[DFT-r2SCAN] Ge DB backed by three Ge atoms near the Ge(001)/GeO2 interface, 0.9 Å into the Ge from interface 1, total charge 0, reaction: Ge-F + H2O → Ge-OH + HF (remark: one path at one site in one model; HSE06 and r2SCAN have different tops; not checked against measurements): energy barrier from the initial state to the transition state = 1.02 eV, Ea,rev = 0.80 eV
[RPBE-D3//r2SCAN+rVV10] acetic acid adsorbed on α-quartz SiO2(0001) with 9.7 F per nm², intact molecule, surface coverage 0.70 nm^-2 (remark: not checked against measurements): binding energy to the surface (negative if bound) = -0.25 eV
[optB88-vdW//rev-vdW-DF2] O-transfer step from adsorbed CCO to the Rh(100) surface, CCO* → C2* + O* (remark: not checked against measurements): ΔE of reaction with adsorbates at infinite separation = 1.02 eV
[DFT-r2SCAN] RuO2 (ruthenium(IV) oxide) (space group P4_2/mnm, #136), rutile-type lattice, shear plane (110), shear direction [001], with relaxation of all other stresses (remark: not checked against measurements; run without spin, though a magnetic state lies lower at the highest stress; approximate; only a few wavevectors were tested): ideal strength (true stress, limited by phonon instability) = 27.4 GPa, engineering shear strain at which the crystal first becomes unstable = 24.7 %
[DFT-r2SCAN] amorphous indium gallium zinc oxide with an atomic ratio of In:Ga:Zn = 5:1:6, Zn atom (bonded to 5 O; 3.20 Å from the defect) at an O vacancy with one H 2.7 Å away (charge -1; as H on metal; the missing O was bonded to 2 In and 2 Zn; the metals nearest to the vacant site are In at 1.7 Å, Zn at 1.9 Å, In at 2.0 Å, Zn at 2.7 Å and Ga at 3.6 Å) (remark: such values missed their lab check; a learned potential made the glass; it may ionize in a larger cell; metals trap two of the electrons, and in HSE06 such forms are almost never as stable as charge +1): ⁶⁷Zn quadrupole coupling constant (C_Q) = 14.6 MHz, quadrupolar asymmetry = 0.24
[DFT-r2SCAN] O-modified Al(110) (17.8 O nm⁻² added to the bare surface), recoil ejection of O from the surface, O knocked outward at 0° to the surface normal, no atom higher, 2 O-Al bonds to the substrate, 0.90 nm² supercell at 0 K (remark: this method missed its lab check on differences between elements' cohesive energies): rigid dissociation energy for loss of neutral O (no atoms relaxed) = 9.03 eV
[optB86b-vdW] 180°-rotated stack of CdI2-type monolayer ZnBr2 on monolayer HfSe2 with AbC BaC registry, atomic planes listed from the bottom, A/B/C for anions, layers strained to share one in-plane unit cell (remark: not checked against measurements): dipole potential step (upper vacuum relative to lower vacuum) = 51.3 mV, interlayer C-mode frequency (rigid-layer approximation) = 11.5 cm-1, rigid-layer breathing mode frequency = 27.6 cm-1
[DFT-r2SCAN] Sc at the Σ17 (530)[001] symmetric tilt grain boundary in bcc Mo, one solute atom per 0.87 nm² (remark: this method missed its lab check): segregation energy at the most stable site, relative to a substitutional site in bulk Mo (negative = favorable segregation) = -0.48 eV
[RPBE//rev-vdW-DF2] dissociation of adsorbed AlH(CH3)2 into adsorbed AlH(CH3) and CH3 on Al-terminated Al3Ta(110) with 5.7 preadsorbed I atoms per nm², lateral cell area: 1.4 nm² (remark: the layer rearranges into a higher form than its reference, and a lower one may exist; any barrier to entering the layer is left out; only an estimate, as no saddle converged; further bonds break past the saddle): Ea,app (from the gas-phase reactant) = 0.18 eV
[r2SCAN+rVV10//rev-vdW-DF2] reaction WO(C2H5)Cl3* + H* → WOCl3* + C2H6* on the W(110) surface (remark: the same calculation in rev-vdW-DF2 missed its lab check; a lower path, on which other bonds change too, may exist; the barrier may be far too high, as the path may not begin at the reactant's lowest pose): E_act vs. separately adsorbed reactants = 1.43 eV
[LAK on r2SCAN geometries] a-GaZnO (Ga:Zn = 2:1), hydroxyl's O at interstitial H (charge +1) (remark: such values missed their lab check; a learned potential made the glass; some sites include a lasting rearrangement of the glass): average absolute ¹⁷O quadrupole coupling constant C_Q for the 8 sites where O is bonded to 1 Ga and 2 Zn = 5.41 MHz
[r2SCAN+rVV10] bare monoclinic HfO2(-111), band of the Mo-O stretch of O bonded to Mo (one mode per cell) at the reacting site after the step MoF6 → MoF5* + F*, 1.3 nm² cell (remark: not checked against measurements; other bonds also changed, which the equation doesn't show; the product may have lower forms): IR intensity per cell with the field normal to the surface = 7.1 km/mol
[r2SCAN+rVV10] iPrOH adsorbed on bare bixbyite In2O3(111), coverage 0.56 per nm², intact: closest bonding distance of adsorbate O to surface In = 2.39 Å, shortest hydrogen bond (O-H···O), adsorbate H to acceptor = 1.77 Å, largest adsorption-induced change in O-H bond length = 0.035 Å, largest adsorption-induced change in C-O bond length = 0.017 Å
[ωB97M-V//r2SCAN+rVV10] Si3N4(0001) (β phase) covered by NH2 at 6.0 per nm² and NH at 6.0 per nm², etch step (*N)2(*NH)SiF + HF(g) + H2O(g) → (*N)2SiF2···*NH2 + H2O(g) (HF adding across the Si-N back bond (to *NH), with H2O as the proton's relay), A = 1.50 nm² per surface cell (remark: r2SCAN+rVV10 missed its lab check on barriers; a lower path may exist): E(TS) − E(adsorbed state) = 1.62 eV, energy of the transition state relative to the isolated reactants = 0.39 eV, barrier for the reverse step, starting from an intermediate = 0.98 eV, Ea,overall (largest rise from any state to a later one, incl. desorption) = 1.62 eV
[r2SCAN+rVV10//rev-vdW-DF2] CHCF/Ir(100) (remark: the same calculation in rev-vdW-DF2 missed its lab check): ΔE_ads (negative for stable adsorption) = -4.82 eV, formation energy taking CH4(g), HF(g) and H2(g) as reference states = 1.60 eV
[binary-encounter-Bethe (BEB) theory on Hartree-Fock orbitals with an ωB97M-V threshold] gaseous TeCl(NiPr2), name: chloro(diisopropylamido)tellurium (remark: this method missed its lab check): maximum total electron-impact ionization cross section = 25.5 Å²
[DFT-r2SCAN] Ge (germanium), complex of B at a substitutional site and P at a substitutional site (BGe–PGe), at the measured lattice, charge 0, C3v symmetry, local vibrational mode: the highest of 4, 2-fold degenerate: kinetic energy distribution (KED) fraction for the B atom in the defect = 0.92, kinetic energy distribution (KED) fraction for the P atom in the defect = 0.03
[DFT-r2SCAN] GaN (gallium(III) nitride), complex of Fe substituting for Ga and the Be interstitial (Fe_Ga–Be_i), charge 0, Cs symmetry, atom: the defect's Be, with 2 N, 1 Fe and 1 Ga as neighbours: on-site force constant along the stiffest axis (all other atoms fixed) = 23.4 eV/Å², second-largest eigenvalue of the single-atom Hessian (all other atoms frozen) = 15.2 eV/Å², minimum principal value of the onsite force-constant tensor Φii (all other atoms clamped) = 4.14 eV/Å²
[optB88-vdW//rev-vdW-DF2] CH3CH(CH3)OH(ads) → CH3CH(CH2)OH(ads) + H(ads) on Ru(0001) with 0.6 nm⁻² of preadsorbed para-cymene, 1.59 nm² cell, cymene: p-cymene (remark: the same calculation in rev-vdW-DF2 missed its lab check on clean surfaces' barriers; any barrier to entering the layer is left out): Ea,app (from the gas-phase reactant) = -0.14 eV
[PW6B95-D3(BJ)//ωB97X-D3(BJ)] Ga(CH3O)2(CH3)···CH3OH precursor complex on the gas-phase protolysis pathway to Ga(CH3O)3 + CH4, singlet state (remark: not checked against measurements): ΔH(298 K) relative to separated reactants = -60.8 kJ mol⁻¹
[DD-r2SCAN] 4H-SiC (space group P63mc), B on Si's site next to Mg on Si's site, on the quasi-cubic site of Si and the quasi-cubic site of Si, net spin 2 μB at charge -1 and 1 μB at charge -2 (remark: the spin is unsure): ε(−2/−1) − Ev = 1.20 eV, Ec − ε(−2/−1) = 2.30 eV
[RPBE//rev-vdW-DF2] the reaction Ni(CH2CHCH2)2* → Ni(CH2CHCH2)* + CH2CHCH2* on Si-terminated NiSi2(111) precovered with 7.8 Cl per nm², 1.15 nm² cell (remark: it may split as it lands; the surface itself rearranges; the layer rearranges into a higher form than its reference, and a lower one may exist): forward barrier Ea,fwd, referenced to the adsorbed reactant = 2.14 eV
[optB88-vdW//rev-vdW-DF2] the reaction AlH3(N(CH3)3)* → AlH2(N(CH3)3)* + H* on Al-terminated θ-CuAl2(001) precovered with 6.2 I per nm², 1.46 nm² cell (remark: the same calculation in rev-vdW-DF2 missed its lab check on clean surfaces' barriers; any barrier to entering the layer is left out): Ea,app (from the gas-phase reactant) = -0.50 eV
[DFT-r2SCAN] amorphous In-Zn oxide (In:Zn = 1:5), Zn atom (bonded to 4 O; 2.41 Å from the defect) at interstitial H (charge -1; as a hydroxyl; nearest metals Zn at 2.4 Å, Zn at 2.4 Å, Zn at 2.6 Å, Zn at 2.8 Å and In at 2.9 Å) (remark: not checked against measurements; a learned potential made the glass; it may ionize in a larger cell; metals trap two of the electrons, and in HSE06 such forms are almost never as stable as charge +1; without the cell's charged background, about 0.2 eV higher per unit of positive charge; with the core hole its sign may differ): initial-state zinc 1s core-electron binding energy minus its mean value in the film without defects = 0.11 eV, initial-state Zn 1s core-level binding energy shift relative to the same atom in the defect-free structure = 0.27 eV
[rev-vdW-DF2] SiCl4* → SiCl3* + Cl* on the Si-terminated TaSi2(10-12) surface with 6.5 CH3/nm² preadsorbed, lateral cell area: 1.53 nm² (remark: the surface itself rearranges; the barrier may be too low, as DFT didn't follow the whole path): length of the breaking Si-Cl bond in the transition state = 2.53 Å, magnitude of the imaginary frequency at the transition state in the rigid-slab approximation = 100 cm-1, Q_ads^TS (Bader, net) = -0.63 e, ZPE difference between transition state and initial state = -0.05 eV
[rev-vdW-DF2//r2SCAN+rVV10] fluorinated α-phase Al2O3(0001) with 10.2 F per square nanometre, reaction Al(THF)2* + 3 F* → Al vacancy + AlF3(THF)2(g) at a top Al atom (originally bonded to 3 F and 3 O), 1.37 nm² cell of a rebuilt version of the surface (remark: not checked against measurements; a state may be metastable; the surface has many rebuilt forms, and lower ones may exist): etch product desorption energy = 4.23 eV
[RPBE on r2SCAN geometries] NbC (space group Fm-3m), Pd migration by the interstitial mechanism (remark: not checked against measurements; the ideal crystal is unstable in this method): migration barrier in all three dimensions = 2.68 eV, transition-state solution energy of Pd, highest saddle, vs. elemental bulk Pd = 9.45 eV, ΔE (true interstitial − most stable form, on a host atom's site) = 0.80 eV, diffusion barrier between interstitial sites, excluding paths that rest on a host atom's site = 1.87 eV
[r2SCAN ΔSCF] hexagonal lanthana (space group P-3m1, #164), complex of Hf substituting for La and Y substituting for La (HfLa–YLa), charge +1, on the O site with 4 La at 2.37 to 2.45 Å, atom: O with 1 Hf at 2.16 Å, 1 Y at 2.54 Å and 3 La at 2.62 to 3.00 Å, 2.2 Å from the defect (remark: such values missed their lab check): O 1s core-level shift relative to the same site in the perfect crystal = 0.54 eV, O 1s core-level binding energy shift relative to the average over O sites in the perfect crystal = 0.27 eV, initial-state O 1s binding-energy shift with respect to the corresponding site in the pristine crystal = 0.35 eV, core-hole screening component of the oxygen 1s XPS chemical shift vs. the same crystallographic site in the defect-free crystal = 0.19 eV
[HSE06 on r2SCAN+rVV10 geometries] GaN (wurtzite), Mg content 16.7% and Ti content 16.7% of cation sites, (0001) film biaxially strained by -2%, one Ga32Mg8Ti8N48 SQS, P reversal in 48 f.u., lowest path found, path unconstrained (remark: not checked against measurements): switching barrier Eb = 94.4 meV per formula unit
[TASK on r2SCAN geometries] Ce-doped α-Ga2O3 (R-3c) with 3.12% of the Ga sites substituted (1.3×10²¹ cm⁻³), periodic dopants in charge state q = 0, undoped lattice parameters from r2SCAN, w/o SOC (remark: not checked against measurements; dopant states pin the Fermi level, so the carrier count is an estimate): electron Fermi energy (EF − Ec) from the unperturbed host band structure at the same carrier concentration = 0.349 eV, Fermi-level DOS of the undoped crystal in the rigid-band approximation (RBA) at the same electron density n = 7.1e+20 per eV per cm³
[HSE06 ΔSCF on r2SCAN geometries] a-InZnO (In:Zn = 1:1), O atom (neighbours Zn at 1.95 Å (which has 4 O), In at 2.09 Å (5 O), In at 2.16 Å (6 O), In at 2.23 Å (5 O); 2.56 Å from the defect) at an O vacancy holding one H (charge +1; as H on metal; the missing O was bonded to 3 In and 1 Zn; nearest metals Zn at 1.8 Å, In at 2.2 Å, In at 2.3 Å, In at 2.8 Å and In at 2.9 Å) (remark: not checked against measurements; a learned potential made the glass; without the cell's charged background, about 0.2 eV higher per unit of positive charge): XPS chemical shift ΔEb of the O 1s level relative to its mean in the defect-free film = 0.21 eV
[r2SCAN on HSE06 geometries] monoclinic gallium(III) oxide, complex of Al substituting for Ga and Be substituting for Ga (AlGa–BeGa), charge 0, spin 1/2, on the Ga site with 4 O at a mean 1.84 Å and the Ga site with 6 O at a mean 2.00 Å, about C1 symmetry, nucleus: Be with 3 O at 1.60 to 1.65 Å, part of the defect, 2.01 Å from the atom with the most spin: ⁹Be Fermi contact parameter = 2.33 MHz, ⁹Be dipolar HFC constant A_dip (A∥ = A_iso + 2A_dip) = -0.85 MHz, beryllium-9 nuclear quadrupole coupling constant (NQCC) = 1.28 MHz, net spin within the atom's Voronoi cell = -0.008 electrons